* RuNaRbF₆ in No. 149: r²SCAN net magnetization 0.2 Bohr magnetons per atom
* Al₄Mn in No. 87: HSE12s net magnetization 0.8 Bohr magnetons per atom
* NiPdPtCr in No. 10, (010) plane strained biaxially by -0.8%: GGA-PBEsol net magnetization 0.0 Bohr magnetons per atom
* full-Heusler Ni₂MnSb: WC net magnetization 1.0 Bohr magnetons per atom; vs lab value: saturation moment per atom = 0.825 μB
* ScTa4Fe5 in P4/mmm: TPSS net magnetization 0.3 Bohr magnetons per atom
* Cu₂MnTeO₆ in No. 146: GGA-PBEsol net magnetization 0.2 Bohr magnetons per atom
* MnCo2Cu4Pt in Fmm2, on the lattice of MnCo2Ni4Pt: r²SCAN net magnetization 1.0 Bohr magnetons per atom
* InCoHf₂ in No. 123: GGA-PBEsol net magnetization 0.2 Bohr magnetons per atom